According to r2SCAN meta-GGA, Pr6Fe13Pb (space group I4/mcm) has a zz component of the Pb electric-field-gradient tensor in its principal axis system of -7.63 ×10²¹ V/m² and an EFG asymmetry (Pb) of 0.00.
According to r2SCAN meta-GGA, monoclinic LaC2IO6 (space group C2/c) has a zz component of the La electric-field-gradient tensor in its principal axis system of -12.9 ×10²¹ V/m², an EFG asymmetry (La) of 0.02, an absolute value of the nuclear quadrupole coupling constant of lanthanum of 64.3 MHz, a highest pure quadrupole resonance frequency of lanthanum of 13.8 MHz, a zz component of the C electric-field-gradient tensor in its principal axis system of 2.68 ×10²¹ V/m² and an EFG asymmetry (C) of 0.37.
At the r2SCAN meta-GGA level, monoclinic V3W6Cr2 (space group C2/m) shows a zz component of the Cr electric-field-gradient tensor in its principal axis system of 0.64 ×10²¹ V/m², an EFG asymmetry (Cr) of 0.96, an absolute value of the nuclear quadrupole coupling constant of chromium of 2.32 MHz and a highest pure quadrupole resonance frequency of chromium of 1.32 MHz.
According to r2SCAN meta-GGA, CuPtSe3 (space group C2/m) has a zz component of the Cu electric-field-gradient tensor in its principal axis system of 1.95 ×10²¹ V/m², an EFG asymmetry (Cu) of 0.56, an absolute value of the nuclear quadrupole coupling constant of copper of 10.4 MHz and a highest pure quadrupole resonance frequency of copper of 5.44 MHz.
According to r2SCAN meta-GGA, tetragonal Zr2FeCu (space group P4/mmm) has a zz component of the Zr electric-field-gradient tensor in its principal axis system of 1.11 ×10²¹ V/m², an EFG asymmetry (Zr) of 0.00, an absolute value of the nuclear quadrupole coupling constant of zirconium of 4.72 MHz, a highest pure quadrupole resonance frequency of zirconium of 1.42 MHz, a zz component of the Fe electric-field-gradient tensor in its principal axis system of 0.86 ×10²¹ V/m² and an EFG asymmetry (Fe) of 0.00.
At the r2SCAN meta-GGA level, HfTi3Sb2 (space group I4mm) shows a zz component of the Hf electric-field-gradient tensor in its principal axis system of -18.3 ×10²¹ V/m², an EFG asymmetry (Hf) of 0.00, an absolute value of the nuclear quadrupole coupling constant of hafnium of 1487 MHz and a highest pure quadrupole resonance frequency of hafnium of 319 MHz.
At the r2SCAN meta-GGA level, tetragonal YPtAuGa2 (space group P4/nmm) shows a zz component of the Y electric-field-gradient tensor in its principal axis system of 4.96 ×10²¹ V/m² and an EFG asymmetry (Y) of 0.00.
According to r2SCAN meta-GGA, rhombohedral CaPd4InSn2 (space group R-3m) has a zz component of the Ca electric-field-gradient tensor in its principal axis system of -0.63 ×10²¹ V/m², an EFG asymmetry (Ca) of 0.00, an absolute value of the nuclear quadrupole coupling constant of calcium of 0.623 MHz, a highest pure quadrupole resonance frequency of calcium of 0.134 MHz, a zz component of the In electric-field-gradient tensor in its principal axis system of -3.95 ×10²¹ V/m² and an EFG asymmetry (In) of 0.00.
According to r2SCAN meta-GGA, rhombohedral Sr2MgAl3 (space group R-3m) has a zz component of the Sr electric-field-gradient tensor in its principal axis system of 1.82 ×10²¹ V/m², an EFG asymmetry (Sr) of 0.00, an absolute value of the nuclear quadrupole coupling constant of strontium of 13.5 MHz, a highest pure quadrupole resonance frequency of strontium of 2.24 MHz, a zz component of the Mg electric-field-gradient tensor in its principal axis system of -0.18 ×10²¹ V/m² and an EFG asymmetry (Mg) of 0.00.
According to r2SCAN meta-GGA, trigonal Ti3NbIn2C2 (space group P3m1) has a zz component of the Nb electric-field-gradient tensor in its principal axis system of 3.29 ×10²¹ V/m², an EFG asymmetry (Nb) of 0.00, an absolute value of the nuclear quadrupole coupling constant of niobium of 25.5 MHz and a highest pure quadrupole resonance frequency of niobium of 4.25 MHz.
According to r²SCAN+rVV10, rhombohedral NaPaS3 (space group R-3) has a zz component of the Na electric-field-gradient tensor in its principal axis system of 0.27 ×10²¹ V/m², an EFG asymmetry (Na) of 0.00, an absolute value of the nuclear quadrupole coupling constant of sodium of 0.669 MHz, a highest pure quadrupole resonance frequency of sodium of 0.334 MHz, a zz component of the Pa electric-field-gradient tensor in its principal axis system of 5.10 ×10²¹ V/m² and an EFG asymmetry (Pa) of 0.00.
At the r2SCAN meta-GGA level, triclinic PtRhF6 (space group P-1) shows a zz component of the Rh electric-field-gradient tensor in its principal axis system of -8.52 ×10²¹ V/m² and an EFG asymmetry (Rh) of 0.16.